Calculated properties

Task: estimate the r²SCAN+U result for palladium chromium oxide (PdCr2O6) in Pnnm (at T = 300 K).
Answer: a-axis lattice thermal conductivity of a single 100 nm grain 9.0 W/m·K, phonon thermal conductivity in the b direction inside one 100 nm grain 19 W/m·K and c-axis lattice thermal conductivity of a single 100 nm grain 16 W/m·K

Task: estimate the DFT-r2SCAN result for strontium erbium oxide (SrEr2O4) in Pnma (at T = 300 K).
Answer: a-axis lattice thermal conductivity of a single 100 nm grain 2.5 W/m·K, phonon thermal conductivity in the b direction inside one 100 nm grain 6.7 W/m·K and c-axis lattice thermal conductivity of a single 100 nm grain 2.3 W/m·K

Task: estimate the DFT-r2SCAN result for GdCuO2 in P63/mmc (at 600 K).
Answer: a-axis lattice thermal conductivity of a single 100 nm grain 4.0 W/m·K, phonon thermal conductivity in the b direction inside one 100 nm grain 4.0 W/m·K and c-axis lattice thermal conductivity of a single 100 nm grain 4.5 W/m·K

Task: estimate the DFT-r2SCAN result for Sr2CuCrO3S in P4/nmm (at T = 300 K).
Answer: a-axis lattice thermal conductivity of a single 100 nm grain 2.3 W/m·K, phonon thermal conductivity in the b direction inside one 100 nm grain 2.3 W/m·K and c-axis lattice thermal conductivity of a single 100 nm grain 0.82 W/m·K

Q: What does r²SCAN+rVV10 give for Rb2PtS2 in Immm (at 600 K)?
A: The a-axis lattice thermal conductivity of a single 100 nm grain is 3.1 W/m·K, the phonon thermal conductivity in the b direction inside one 100 nm grain is 0.76 W/m·K and the c-axis lattice thermal conductivity of a single 100 nm grain is 0.79 W/m·K.

Task: estimate the DFT-r2SCAN result for Sm2O2Te in I4/mmm (at T = 600 K).
Answer: a-axis lattice thermal conductivity of a single 100 nm grain 3.4 W/m·K, phonon thermal conductivity in the b direction inside one 100 nm grain 3.4 W/m·K and c-axis lattice thermal conductivity of a single 100 nm grain 0.94 W/m·K

Q: What does DFT-r2SCAN give for SrGaAsO in P63mc (at 300 K)?
A: The a-axis lattice thermal conductivity of a single 100 nm grain is 7.2 W/m·K, the phonon thermal conductivity in the b direction inside one 100 nm grain is 7.2 W/m·K and the c-axis lattice thermal conductivity of a single 100 nm grain is 3.1 W/m·K.

Q: What does DFT-r2SCAN give for Ba2Ca(BO3)2 in C2/m (at T = 300 K)?
A: The a-axis lattice thermal conductivity of a single 100 nm grain is 2.5 W/m·K, the phonon thermal conductivity in the b direction inside one 100 nm grain is 2.1 W/m·K and the c-axis lattice thermal conductivity of a single 100 nm grain is 1.7 W/m·K.